{"compound": "BaPbF6", "space_group": "#148", "method": "PBEsol+D3", "effective mass of electrons [m_0]": 0.73}
{"compound": "2H-WS2", "space_group": "#194", "system": "biaxial ε∥ = -1%, (0001) plane", "method": "rev-vdW-DF2", "energy relative to the unstrained structure [meV atom⁻¹]": 3.548, "average in-plane stress (σxx + σyy)/2 (tensile > 0) [GPa]": -3.041}
{"compound": "Na2ThSb2", "space_group": "#164", "method": "PET-OMat-S (machine-learned potential)", "remark": "without LO-TO splitting", "highest-frequency Γ mode without LO–TO splitting [1/cm]": 171}
{"compound": "ordered Al1.5Ga0.5SbBi", "space_group": "#42", "system": "-1% uniaxial deformation along [010]", "method": "PET-OMat-S (machine-learned potential)", "average volume per atom [Å^3/atom]": 32}